Computed values

Task: estimate the ensemble Monte Carlo (on r2SCAN's valleys corrected by HSE06) result for ZnBe4O5 (space group P21) (bands: hse06, direction: fastest, kelvin: 600, field: 100, length: 50).
Answer: mean velocity of electrons over their first 50 nm at 100 kV/cm and 600 K 0.36 10⁷ cm/s and electron mobility along the field by Monte Carlo at 600 K 40 cm²/(V s)

Q: What does ensemble Monte Carlo (on r2SCAN's valleys corrected by HSE06) give for P2O5 (space group Fdd2) (bands: hse06, direction: fastest, kelvin: 600, field: 100, length: 50)?
A: The mean velocity of electrons over their first 50 nm at 100 kV/cm and 600 K is 0.23 10⁷ cm/s and the electron mobility along the field by Monte Carlo at 600 K is 24 cm²/(V s).